rhodium (Rh) in Fm-3m, Ar interstitial defect (Ar_{i}), most stable site, Ar next to 4 Rh by r²SCAN -> d_min(Ar-Rh) 2.12 Å, separation of the argon atom from the closest ideal Ar-neighboring rhodium lattice site 1.65 Å